the RPA on formation and cohesion (on r2SCAN's orbitals) predicts that Sc5O7 (scandium oxide) [C2/m] has a ΔEf^RPA of -3.66 eV per atom and an atomisation energy per atom within the random phase approximation (RPA) of 6.73 eV per atom.
the RPA on formation and cohesion (on r2SCAN's orbitals) gives Sc3TaN4 (scandium tantalum nitride) [P63/mmc] a ΔEf^RPA of -1.93 eV per atom and an atomisation energy per atom within the random phase approximation (RPA) of 6.80 eV per atom.
Experiment gives TiAl3 (I4/mmm) a formation enthalpy of -142.3 kJ/mol (γ). the RPA on formation and cohesion (on r2SCAN's orbitals) predicts that D022 titanium trialuminide (remark: from hcp Ti) has a ΔEf^RPA of -0.40 eV per atom.
Experiment gives ZrB2 (P6/mmm) a formation enthalpy of -322.6 kJ/mol (C32, 298 K). the RPA on formation and cohesion (on r2SCAN's orbitals) gives AlB2-type zirconium diboride [P6/mmm] (remark: from hcp Zr) a ΔEf^RPA of -1.06 eV per atom.
the RPA on formation and cohesion (on r2SCAN's orbitals) gives the Ca-Cu compound CaCu5 [P6/mmm] a ΔEf^RPA of -0.10 eV per atom and an atomisation energy per atom within the random phase approximation (RPA) of 3.07 eV per atom.
the RPA on formation and cohesion (on r2SCAN's orbitals) predicts that Hf2Nb2C3 (hafnium niobium carbide) [R-3m] has a ΔEf^RPA of -0.85 eV per atom and an atomisation energy per atom within the random phase approximation (RPA) of 7.69 eV per atom.
the RPA on formation and cohesion (on r2SCAN's orbitals) gives Hf2Zr2O (hafnium zirconium oxide) [P4/mmm] (remark: from hcp Zr) a ΔEf^RPA of -1.13 eV per atom.
the RPA on formation and cohesion (on r2SCAN's orbitals) gives CsKGeS3 [C2/m] a ΔEf^RPA of -1.15 eV per atom.
the RPA on formation and cohesion (on r2SCAN's orbitals) predicts that Hf6N5 (hafnium nitride) [C2/m] has a ΔEf^RPA of -1.62 eV per atom and an atomisation energy per atom within the random phase approximation (RPA) of 7.25 eV per atom.
the RPA on formation and cohesion (on r2SCAN's orbitals) predicts that LiCo2Ge (lithium cobalt germanide) [Fm-3m] (remark: from ferromagnetic hcp Co) has a ΔEf^RPA of -0.14 eV per atom.
In experiments on ThC (Fm-3m), the formation enthalpy is -29.6 kcal/mol (298.15 K, combustion calorimetry). the RPA on formation and cohesion (on r2SCAN's orbitals) gives rocksalt thorium monocarbide [Fm-3m] a ΔEf^RPA of -0.39 eV per atom.
the RPA on formation and cohesion (on r2SCAN's orbitals) gives CdI2-type hafnium disulfide a ΔEf^RPA of -1.74 eV per atom and an atomisation energy per atom within the random phase approximation (RPA) of 5.68 eV per atom.
the RPA on formation and cohesion (on r2SCAN's orbitals) predicts that Mn2Co3Si (manganese cobalt silicide) [P-3m1] (remark: from α-Mn and ferromagnetic hcp Co) has a ΔEf^RPA of -0.25 eV per atom.
the RPA on formation and cohesion (on r2SCAN's orbitals) gives the Ca-Cu-Zn compound CaCu2Zn3 [P6/mmm] a ΔEf^RPA of -0.21 eV per atom and an atomisation energy per atom within the random phase approximation (RPA) of 2.11 eV per atom.
the RPA on formation and cohesion (on r2SCAN's orbitals) gives the Ni-Rh-Sn compound NiRhSn4 [P4/mmm] (remark: from white Sn) a ΔEf^RPA of -0.36 eV per atom.
the RPA on formation and cohesion (on r2SCAN's orbitals) predicts that La2Sc2O5 [Imma] has a ΔEf^RPA of -3.40 eV per atom.